Crystal  Space group  Functional  Remark  Result
Cs2ThI6  Fm-3m  DFT (PBEsol)  -  Poisson's ratio (Hill) 0.287; polycrystalline P-wave velocity 1.843 km/s; transverse acoustic velocity v_T in polycrystalline form 1.007 km/s; Debye temperature from elastic constants 92.84 K
Nb3VCr2Co2  I4mm  r2SCAN meta-GGA  -  Poisson's ratio (Hill) 0.379; polycrystalline P-wave velocity 5.981 km/s; transverse acoustic velocity v_T in polycrystalline form 2.637 km/s; Debye temperature from elastic constants 369.9 K
MnGa3  Fmmm  r2SCAN meta-GGA  doubtful: two programs disagree under PBEsol  Poisson's ratio (Hill) 0.325; polycrystalline P-wave velocity 3.797 km/s
Sr2Mn4SiGe3  Amm2  r2SCAN meta-GGA  -  Poisson's ratio (Hill) 0.188; polycrystalline P-wave velocity 4.925 km/s; transverse acoustic velocity v_T in polycrystalline form 3.053 km/s; Debye temperature from elastic constants 365.8 K
Sr2VInAl2S8  P-42m  HISS  -  Poisson's ratio (Hill) 0.275; polycrystalline P-wave velocity 4.528 km/s; transverse acoustic velocity v_T in polycrystalline form 2.521 km/s; Debye temperature from elastic constants 287.1 K
RuCuAl  F-43m  DFT-LDA  -  Poisson's ratio (Hill) 0.453
Ta6RhNi  Pm-3  PET-OMat-S (machine-learned potential)  -  Poisson's ratio (Hill) 0.329; polycrystalline P-wave velocity 4.419 km/s; transverse acoustic velocity v_T in polycrystalline form 2.229 km/s; Debye temperature from elastic constants 290.4 K
ScMoCr4  F-43m  DFT (PBEsol)  -  Poisson's ratio (Hill) 0.338
Ca6Si2NF  Fm-3m  PET-MAD-S 1.6 (machine-learned potential)  -  Poisson's ratio (Hill) 0.152; polycrystalline P-wave velocity 6.644 km/s; transverse acoustic velocity v_T in polycrystalline form 4.256 km/s; Debye temperature from elastic constants 499.9 K
MgScCu4  F-43m  DFT (PBEsol)  -  Poisson's ratio (Hill) 0.286
Sr3CaO4  Pm-3m  r2SCAN meta-GGA  -  Poisson's ratio (Hill) 0.233; polycrystalline P-wave velocity 6.301 km/s; transverse acoustic velocity v_T in polycrystalline form 3.719 km/s; Debye temperature from elastic constants 481.9 K
MgYIr4  F-43m  vdW-DF2  -  Poisson's ratio (Hill) 0.405